| Formula | System | Method | Remark | Highest filled level relative to the wurtzite phase's (aligned at the anions) [eV] | Lowest empty level relative to the wurtzite phase's (aligned at the anions) [eV] |
|---|---|---|---|---|---|
| B-doped layered hexagonal GaN (8.33% of cation sites, layers held flat) | zero external stress, random alloy modelled by one Ga44B4N48 SQS | HSE06 on r2SCAN+rVV10 geometries | not checked against measurements | 0.10 | -0.20 |
| ZB Zn0.67Mg0.33O containing yttrium dopants on 8.33% of cation sites and compensating cation vacancies at a site fraction of 4.17% | zero external stress, random alloy modelled by one Zn26Mg16Y4O48 SQS | HSE06 on r2SCAN+rVV10 geometries | not checked against measurements | 0.06 | -0.04 |